monoclinic Zr9S2 (No. 14) by PBEsol -> mass density 6.74 g/cc, energy relative to the most stable decomposition products 61 meV/atom, D(EF) 0.96 per eV per atom
orthorhombic Al2O2Se (No. 36) by r²SCAN+rVV10 -> mass density 3.57 g/cc, energy relative to the most stable decomposition products 102 meV/atom, cohesive energy per atom 5.65 eV per atom
NpWO6 (R-3) by r²SCAN+U -> mass density 7.42 g/cc, energy relative to the most stable decomposition products 70 meV/atom
monoclinic ScGaNb2O8 (No. 8) by r2SCAN -> mass density 4.53 g/cc, energy relative to the most stable decomposition products 26 meV/atom, cohesive energy per atom 6.47 eV per atom
tetragonal Sc2RuN (No. 107) by r2SCAN -> mass density 6.04 g/cc, energy relative to the most stable decomposition products 92 meV/atom, cohesive energy per atom 6.06 eV per atom, D(EF) 0.60 per eV per atom
orthorhombic ZnTiO3 (No. 46) by r2SCAN -> mass density 4.85 g/cc, energy relative to the most stable decomposition products 38 meV/atom, cohesive energy per atom 5.56 eV per atom; vs measured: ZnTiO3 (R-3): density 5.16 g/cm³
rock-salt InSe by r2SCAN -> mass density 6.39 g/cc, energy relative to the most stable decomposition products 134 meV/atom, cohesive energy per atom 3.01 eV per atom, D(EF) 0.51 per eV per atom; vs measured: InSe (phase not stated): density 5.55 g/cm³
Mo2O3 (P-31c) by r²SCAN+U -> mass density 6.70 g/cc, energy relative to the most stable decomposition products 51 meV/atom
tetragonal Ag2Sn2Si3As6 (No. 121) by r2SCAN -> mass density 5.44 g/cc, energy relative to the most stable decomposition products 12 meV/atom, cohesive energy per atom 3.42 eV per atom, D(EF) 0.01 per eV per atom
hexagonal LaTa3O6 (No. 182) by r2SCAN -> mass density 9.52 g/cc, energy relative to the most stable decomposition products 31 meV/atom, cohesive energy per atom 7.45 eV per atom
YCI (C2/m) by r²SCAN+D4 -> mass density 5.07 g/cc, energy relative to the most stable decomposition products -13 meV/atom, D(EF) 0.34 per eV per atom
tetragonal MgBeSiS4 (No. 82) by r2SCAN -> mass density 2.25 g/cc, energy relative to the most stable decomposition products 53 meV/atom, cohesive energy per atom 4.26 eV per atom
Cs2NaAs3O9 (P213) by r2SCAN -> mass density 3.79 g/cc, energy relative to the most stable decomposition products 22 meV/atom, cohesive energy per atom 4.08 eV per atom
hexagonal LaIr3B2 (No. 191) by r2SCAN -> mass density 14.69 g/cc, energy relative to the most stable decomposition products 41 meV/atom, cohesive energy per atom 6.99 eV per atom, D(EF) 0.32 per eV per atom
wolframite-type MnMoO4 by r2SCAN -> mass density 5.32 g/cc, energy relative to the most stable decomposition products -58 meV/atom, cohesive energy per atom 5.53 eV per atom; vs measured: MnMoO4 (C2/m): density 4.05 g/cm³
LiZnSn (F-43m) by r²SCAN+rVV10 -> mass density 5.31 g/cc, energy relative to the most stable decomposition products 57 meV/atom, cohesive energy per atom 2.46 eV per atom, D(EF) 0.34 per eV per atom
Sc3ZrN4 (Cmmm) by r2SCAN -> mass density 5.08 g/cc, energy relative to the most stable decomposition products -1 meV/atom, cohesive energy per atom 6.77 eV per atom, D(EF) 0.15 per eV per atom
L10 FeNi (P4/mmm) by r2SCAN -> mass density 8.50 g/cc, energy relative to the most stable decomposition products -9 meV/atom, D(EF) 0.61 per eV per atom; vs measured: FeNi (tetrataenite, P4/mmm): density 8.28 g/cm³
cubic Zr4N3 (No. 221) by r2SCAN -> mass density 7.02 g/cc, energy relative to the most stable decomposition products 79 meV/atom, cohesive energy per atom 6.92 eV per atom, D(EF) 0.66 per eV per atom
orthorhombic Ba4PbBi5 (No. 47) by r²SCAN+rVV10 -> mass density 7.77 g/cc, energy relative to the most stable decomposition products 3 meV/atom, cohesive energy per atom 3.40 eV per atom, D(EF) 0.35 per eV per atom
rhombohedral Sc5Se4 (No. 166) by PBEsol -> mass density 4.83 g/cc, energy relative to the most stable decomposition products 73 meV/atom, D(EF) 0.89 per eV per atom
rhombohedral LiTaN2 (No. 166) by r²SCAN+rVV10 -> mass density 8.70 g/cc, energy relative to the most stable decomposition products 48 meV/atom, cohesive energy per atom 6.14 eV per atom
rhombohedral NiGa12O19 (No. 148) by r2SCAN -> mass density 5.97 g/cc, energy relative to the most stable decomposition products 17 meV/atom, cohesive energy per atom 4.92 eV per atom
Y3NS (C2/m) by PBEsol -> mass density 5.05 g/cc, energy relative to the most stable decomposition products 36 meV/atom, D(EF) 0.43 per eV per atom
tetragonal ordered In2.5Ga0.5Pb2 (No. 83) by r2SCAN -> mass density 8.82 g/cc, cohesive energy per atom 2.56 eV per atom, D(EF) 0.49 per eV per atom
orthorhombic CsLaSiO4 (No. 62) by r2SCAN -> mass density 5.43 g/cc, energy relative to the most stable decomposition products 68 meV/atom, cohesive energy per atom 6.02 eV per atom
TbRh3B2 (P6/mmm) by r²SCAN+rVV10 -> mass density 10.44 g/cc, energy relative to the most stable decomposition products -7 meV/atom, D(EF) 0.36 per eV per atom
tetragonal Sc2AuZn (No. 123) by r2SCAN -> mass density 7.74 g/cc, energy relative to the most stable decomposition products -8 meV/atom, D(EF) 0.40 per eV per atom
trigonal Li2NiGa3 (No. 164) by r2SCAN -> mass density 5.96 g/cc, energy relative to the most stable decomposition products 100 meV/atom, cohesive energy per atom 3.01 eV per atom, D(EF) 0.33 per eV per atom
Zr5Mo (C2/m) by r2SCAN -> mass density 7.03 g/cc, energy relative to the most stable decomposition products 61 meV/atom, cohesive energy per atom 5.64 eV per atom, D(EF) 1.06 per eV per atom
rhombohedral Ba3La2Ge2Se4 (No. 160) by r²SCAN+rVV10 -> mass density 5.66 g/cc, energy relative to the most stable decomposition products 66 meV/atom, cohesive energy per atom 4.98 eV per atom, D(EF) 0.30 per eV per atom
Ca2FeOsO6 (P21/c) by r²SCAN+U -> mass density 6.11 g/cc